Sm2Sn2O7 (space group Fd-3m) | HSE06 | κ<sub>lat</sub> (a axis, 300 K, HSE06 BTE): 3.82 W/m-K | BTE-calculated LTC along the b axis at 300 K using HSE06: 3.82 W/m-K | component of the lattice thermal conductivity tensor along c at 300 K (DFT-HSE06, BTE): 3.82 W/m-K | Λ<sub>50</sub> at 300 K (phonon BTE, HSE06): 57.2 nm | HSE06-BTE average κ<sub>lat</sub> at 300 K with no isotope scattering: 3.86 W/m-K | 4ph share of the total scattering rate of heat-carrying phonons at 300 K (HSE06 phonon BTE): 14.7 %